DFT results

* HfO2 (Pca21), F on O's site next to Ti on Hf's site, charge 0, spin 1/2, on the O site with 3 Hf at a mean 2.10 Å, about C1 symmetry, nucleus: F with 1 Ti at 2.15 Å and 2 Hf at 2.26 to 2.27 Å, part of the defect, 2.15 Å from the atom with the most spin: r2SCAN on HSE06 geometries (remark: the electron may be partly the host's own; in a test radical the isotropic part was over 25% off the all-electron value) a_iso(¹⁹F) 10.1 MHz, anisotropic ¹⁹F hyperfine constant b (A∥ = a + 2b) 10.5 MHz
* HZO (HfZrO4) (Pc), fluorine dopant on an oxygen site neighboring a tantalum dopant on a hafnium site, polar orthorhombic phase, Hf and Zr in alternate (001) planes, charge -1, spin 1/2, on the O site with 2 Hf and 2 Zr at a mean 2.19 Å, about C1 symmetry, nucleus: F with 2 Zr at 2.16 to 2.33 Å, 1 Hf at 2.21 Å and 1 O at 2.47 Å, part of the defect, 3.08 Å from the atom with the most spin: DD-PBE0 on HSE06 geometries (remark: this charge is never the stable one) a_iso(¹⁹F) 17.5 MHz, anisotropic ¹⁹F hyperfine constant b (A∥ = a + 2b) 3.56 MHz, Voronoi spin population of the atom 0.005 electrons
* sinoite (disilicon dinitride oxide), fluorine dopant on an oxygen site neighboring a phosphorus dopant on a silicon site, charge +1, spin 1/2, about C1 symmetry, nucleus: F with 1 Si at 1.60 Å, part of the defect, 2.86 Å from the atom with the most spin: PBEsol on HSE06 geometries (remark: in a test radical the isotropic part was over 25% off the all-electron value) a_iso(¹⁹F) 9.67 MHz, anisotropic ¹⁹F hyperfine constant b (A∥ = a + 2b) 1.28 MHz
* wurtzite gallium nitride (P63mc), scandium dopant on a gallium site neighboring an interstitial fluorine atom, charge 0, spin 1/2, about Cs symmetry, nucleus: F with 1 Sc at 1.94 Å and 1 N at 2.17 Å, part of the defect, 2.17 Å from the atom with the most spin: PBEsol on HSE06 geometries (remark: this charge is never the stable one; in a test radical the isotropic part was over 25% off the all-electron value) a_iso(¹⁹F) 244 MHz, anisotropic ¹⁹F hyperfine constant b (A∥ = a + 2b) 169 MHz
* theta-alumina, fluorine dopant on an oxygen site neighboring a nitrogen dopant on an oxygen site, charge -1, spin 1/2, on the O site with 3 Al at a mean 1.83 Å and the O site with 4 Al at a mean 1.93 Å, about C1 symmetry, nucleus: F with 2 Al at 1.82 to 1.89 Å, part of the defect, 1.82 Å from the atom with the most spin: HSE06 (remark: this charge is never the stable one; in a test radical the isotropic part was over 25% off the all-electron value) a_iso(¹⁹F) 993 MHz, anisotropic ¹⁹F hyperfine constant b (A∥ = a + 2b) 53.1 MHz